Calculations on CO2 in R-3c with r2SCAN+rVV10 yield a hole effective mass in the ab plane of 9.0 m₀ and a m<sub>h</sub>* (∥ c) of 7.9 m₀. Calculations on C4H6O3 in P21/c with r2SCAN+rVV10 yield a m<sub>h</sub>* along [101] of 5.0 m₀, a hole effective mass along [010] of 12 m₀ and a hole mass along an axis tilted 15° from [10−1] of 23 m₀.